{"formula": "V2Pd5Pt", "sg": "I4/mmm", "xc": "WC", "remark": "doubtful: it includes the strain energy of another functional's geometry", "mixing energy relative to VPt3 and VPd3 in the Pm-3m structure [meV/atom]": -11.21}
{"formula": "VPd2Pt", "sg": "P4/mmm", "xc": "rev-vdW-DF2", "remark": "doubtful: it includes the strain energy of another functional's geometry", "mixing energy relative to VPt3 and VPd3 in the Pm-3m structure [meV/atom]": -16.80}